Computed values

* intermetallic RhPd, thin film exposing the (112̄0) face, approximately 10 Å thick, with Li on the outermost Pd sites: HSE06 electronic DOS in a window of about ±0.2 eV centered on the Fermi energy 0.835 states/eV per atom
* Ti6Bi2P, (10-10) film, about 12 Å thick (on the ordered crystal's own axes), with Zr for the outermost Ti: r²SCAN (remark: doubtful: the average over energy may be far from the value at the Fermi level itself, and can even change the other way) electronic DOS in a window of about ±0.2 eV centered on the Fermi energy 0.727 states/eV per atom
* NiSi2, (311) film, about 15 Å thick, with Ge for the outermost Si: PBEsol electronic DOS in a window of about ±0.2 eV centered on the Fermi energy 0.199 states/eV per atom
* IrNi (space group R-3m), (10-10) surface, 6.1 Å film: r2SCAN+rVV10 electronic DOS in a window of about ±0.2 eV centered on the Fermi energy 1.500 states/eV per atom
* intermetallic Y₄RuCu₂Zn (112̄0) (space group R3̄m, rhombohedral), 9.7 Å thin film: r2SCAN+D3(BJ) electronic DOS in a window of about ±0.2 eV centered on the Fermi energy 0.761 states/eV per atom
* manganese boride (Mn₂B) (space group I4/mcm, tetragonal), (101)-oriented surface, 6.3 Å thin film: r²SCAN (remark: doubtful) electronic DOS in a window of about ±0.2 eV centered on the Fermi energy 1.181 states/eV per atom
* intermetallic TiAl₆ (100) (space group C2/m, monoclinic), 14.2 Å thin film: PBEsol electronic DOS in a window of about ±0.2 eV centered on the Fermi energy 0.575 states/eV per atom
* WNi4 (space group I4/m): LDA electronic DOS in a window of about ±0.2 eV centered on the Fermi energy 0.927 states/eV per atom
* RhSb3S8 (space group R-3m), sheet, 1 layer: mBEEF electronic DOS in a window of about ±0.2 eV centered on the Fermi energy 0.498 states/eV per atom
* intermetallic Ta₅Mo₄ (100) (space group I4/mmm, tetragonal), 19.3 Å thin film: r²SCAN electronic DOS in a window of about ±0.2 eV centered on the Fermi energy 0.757 states/eV per atom
* intermetallic Nb₂Pt₃ (001) (space group Immm, orthorhombic), 14.2 Å thin film: r²SCAN electronic DOS in a window of about ±0.2 eV centered on the Fermi energy 1.073 states/eV per atom
* intermetallic TaPt₅ (010) (space group Cmmm, orthorhombic), 11.8 Å thin film: HSE06 electronic DOS in a window of about ±0.2 eV centered on the Fermi energy 0.512 states/eV per atom
* intermetallic Ca₂AuGa (space group Fm3̄m, cubic): HSE06 electronic DOS in a window of about ±0.2 eV centered on the Fermi energy 0.479 states/eV per atom, average electron speed at the Fermi level 9.435 10⁵ m/s
* intermetallic VIr₂ (001) (space group I4₁/amd, tetragonal), 5.8 Å thin film: v2-sregTM electronic DOS in a window of about ±0.2 eV centered on the Fermi energy 1.282 states/eV per atom, spin polarization near E_F 2.87 %, largest on-site spin moment 0.157 μB
* zirconium titanium vanadium nitride (Zr₂TiVN₄) (space group R3m, rhombohedral), (112̄0)-oriented surface, 6.2 Å thin film: HSE06 electronic DOS in a window of about ±0.2 eV centered on the Fermi energy 0.330 states/eV per atom
* magnesium hafnium nitride (MgHf₃N) (space group Cmcm, orthorhombic), (110)-oriented surface, 9.4 Å thin film: BEEF-vdW electronic DOS in a window of about ±0.2 eV centered on the Fermi energy 0.976 states/eV per atom
* TiMoC2 (space group R-3m), (10-10) surface, 3.5 Å film: HSE06 electronic DOS in a window of about ±0.2 eV centered on the Fermi energy 0.287 states/eV per atom
* intermetallic Sc₅Ir₄Pd (110) (space group P4/mmm, tetragonal), 6.7 Å thin film: LDA electronic DOS in a window of about ±0.2 eV centered on the Fermi energy 0.602 states/eV per atom
* Pt4Cu5 (space group I4/mmm), (100) surface, 11.8 Å film: PBEsol electronic DOS in a window of about ±0.2 eV centered on the Fermi energy 0.742 states/eV per atom
* intermetallic Co₅Ni (101̄0) (space group P6̄2m, hexagonal), 3.7 Å thin film: PBEsol electronic DOS in a window of about ±0.2 eV centered on the Fermi energy 1.308 states/eV per atom, spin polarization near E_F -74.96 %, largest on-site spin moment 1.920 μB
* intermetallic CaPtZn₃ (110) (space group Cmcm, orthorhombic), 15.4 Å thin film: r²SCAN electronic DOS in a window of about ±0.2 eV centered on the Fermi energy 0.356 states/eV per atom
* intermetallic Pt₅Ag₄ (100) (space group I4/mmm, tetragonal), 8.5 Å thin film: HSE06 electronic DOS in a window of about ±0.2 eV centered on the Fermi energy 0.489 states/eV per atom
* Au₂GeSb (112̄0) (space group R3̄m, rhombohedral), 7.9 Å thin film: LDA electronic DOS in a window of about ±0.2 eV centered on the Fermi energy 0.518 states/eV per atom
* intermetallic TiPt₈, thin film exposing the (100) face, approximately 8 Å thick, with Pd on the outermost Pt sites: PBEsol electronic DOS in a window of about ±0.2 eV centered on the Fermi energy 1.115 states/eV per atom